Simulation summary

crystal; functional; remark; result
tetragonal LaOF(100)/cubic La₂O₃(110) interface; r2SCAN+rVV10 with HSE06 band edges; -; "valence band step from La₂O₃ to LaOF -0.28 eV; conduction band step from La₂O₃ to LaOF 1.20 eV"
trigonal Rb₂PtC₂(112̄0)/monoclinic ZnV₂O₆(101̄) interface; r2SCAN+rVV10 with HSE06 band edges; -; "valence band step from ZnV₂O₆ to Rb₂PtC₂ 2.89 eV; conduction band step from ZnV₂O₆ to Rb₂PtC₂ 0.79 eV"
tetragonal Ba₃SiO₅(110)/orthorhombic RuP₂(010) interface; r2SCAN+rVV10 with HSE06 band edges; -; "valence band step from RuP₂ to Ba₃SiO₅ -1.95 eV; conduction band step from RuP₂ to Ba₃SiO₅ 1.95 eV"
cubic TbNiSb(100)/tetragonal Cu₂CdSnTe₄(001) interface; r2SCAN+rVV10 with HSE06 band edges; 4f levels left out; "valence band step from Cu₂CdSnTe₄ to TbNiSb 0.30 eV; conduction band step from Cu₂CdSnTe₄ to TbNiSb 0.24 eV"
F-43m GaSb(110) on P-4m2 InGaSb2(112) [zincblende (110)], fit 2; HSE06; not checked against measurements; "valence band step from InGaSb₂ to GaSb -0.11 eV; conduction band step from InGaSb₂ to GaSb 0.42 eV"
tetragonal Ba₃In₂O₆(001)/cubic InP(100) interface; r2SCAN+rVV10 with HSE06 band edges; -; "valence band step from InP to Ba₃In₂O₆ -1.60 eV; conduction band step from InP to Ba₃In₂O₆ -0.87 eV"
I-42d CdSnP2(101) on I-42d ZnSnAs2(101), fit 3; r2SCAN+rVV10 with dielectric-dependent hybrid r2SCAN band edges; not checked against measurements; "valence band step from ZnSnAs₂ to CdSnP₂ -0.45 eV; conduction band step from ZnSnAs₂ to CdSnP₂ 0.21 eV"
rhombohedral Ca₂PI(101̄4)/cubic TiPtSn(100) interface; r2SCAN+rVV10 with HSE06 band edges; -; "valence band step from TiPtSn to Ca₂PI -1.39 eV; conduction band step from TiPtSn to Ca₂PI -0.27 eV"
tetragonal HfGeO₄(001)/cubic InSb(100) interface; r2SCAN+rVV10 with HSE06 band edges; -; "valence band step from InSb to HfGeO₄ -4.87 eV; conduction band step from InSb to HfGeO₄ 1.28 eV"
I4/mmm Sr2ZnN2(001) on P6322 BaAl2O4(0001); r2SCAN+rVV10 with HSE06 band edges; -; "valence band step from BaAl₂O₄ to Sr₂ZnN₂ 3.16 eV; conduction band step from BaAl₂O₄ to Sr₂ZnN₂ -0.86 eV"
rhombohedral NaTmS₂(101̄4)/orthorhombic Ag₂SeO₄(011) interface; r2SCAN+rVV10 with HSE06 band edges; 4f levels left out; "valence band step from Ag₂SeO₄ to NaTmS₂ 0.90 eV; conduction band step from Ag₂SeO₄ to NaTmS₂ 2.03 eV"
cubic CdS(110)/cubic K₃AuO(110) interface; r2SCAN+rVV10 with HSE06 band edges; -; "valence band step from K₃AuO to CdS -1.42 eV; conduction band step from K₃AuO to CdS -0.72 eV"
rhombohedral InSe(0001)/orthorhombic Sr₂SnS₄(010) interface; r2SCAN+rVV10 with HSE06 band edges; -; "valence band step from Sr₂SnS₄ to InSe -0.11 eV; conduction band step from Sr₂SnS₄ to InSe -2.57 eV"
cubic ZnSe(110)/cubic CuBr(110) interface; r2SCAN+rVV10; not checked against measurements; "valence band step from CuBr to ZnSe -1.02 eV; conduction band step from CuBr to ZnSe -0.11 eV"
tetragonal InGaP₂(112) [zincblende (110)]/cubic SrTe(100) interface; r2SCAN+rVV10 with HSE06 band edges; -; "valence band step from SrTe to InGaP₂ -0.01 eV; conduction band step from SrTe to InGaP₂ -0.42 eV"
orthorhombic SrNb₆O₁₆(010)/cubic MgSe(100) interface; r2SCAN+rVV10 with HSE06 band edges; -; "valence band step from MgSe to SrNb₆O₁₆ -2.97 eV; conduction band step from MgSe to SrNb₆O₁₆ -2.37 eV"